- Ca2F2O2 (C2/m): r2SCAN+rVV10 Wad on Ag(111) (r²SCAN+rVV10) 0.41 J m-2, r2SCAN+rVV10 interfacial energy with Ag(111) 1.33 J m-2, wetting ratio with the silver (111) surface calculated using r2SCAN with the rVV10 van der Waals correction 0.18